{"compound": "pristine tungsten (110) substrate", "system": "Si atom (bonded to H and 3 N) of intact adsorbed SiH(NMe2)3, coverage = 0.88/nm2", "method": "r²SCAN ΔSCF on r²SCAN+rVV10 geometries", "remark": "not checked against measurements; at best metastable, as a reacted form is lower", "core-level Si 2p3/2 binding-energy shift (relative to Si bonded to H and 3 N in gaseous SiH(NMe2)3, after adding the adsorbate-free surface's work function) [eV]": 0.32, "initial-state part of the Si 2p3/2 shift (relative to Si bonded to H and 3 N in gaseous SiH(NMe2)3, after adding the adsorbate-free surface's work function) [eV]": 2.95, "final-state (screening) part of the Si 2p3/2 shift (relative to Si bonded to H and 3 N in gaseous SiH(NMe2)3, after adding the adsorbate-free surface's work function) [eV]": -2.63}
{"compound": "[Ti(H₂PO₄)(H₃PO₄)(OH)(H₂O)₃]²⁺(aq)", "system": "octahedral, singlet, ligand bound by 2 phosphoryl O, protonated at phosphoryl O ×5; ligand, in any protonation state: phosphate", "method": "B3LYP-D4/C-PCM with no outer waters", "bond length r(O-H) at the H bearing the most positive charge [angstrom]": 0.976, "vibrational zero-point energy [kJ mol⁻¹]": 464.5, "number of atoms coordinated to Ti": 6}